First-principles data

r²SCAN + spin-orbit coupling predicts that Ca5Ga2Sb6 in Pbam (remark: The undoped crystal's own electrons and holes change the coefficient by 10 μV/K or more up to 10¹⁹ per cm³ at 300 K, up to 10²⁰ at 600 K and up to 10²⁰ at 900 K, and the second set's often at heavier doping and lower temperature too. Those values, of which some even have their sign reversed, hang on the gap, and on giving electrons and holes the same relaxation time. r2SCAN usually makes a gap too narrow. HSE06 gives these bands a gap of 0.30 eV) has a S (undoped, 300 K) of -43 μV/K, a S (undoped, 600 K) of -24 μV/K and a S (undoped, 900 K) of -12 μV/K. r2SCAN predicts that Cu6S8SnW in F-43m has a C11 of 86.4 GPa, a C12 of 52.2 GPa and a C44 of 32.6 GPa.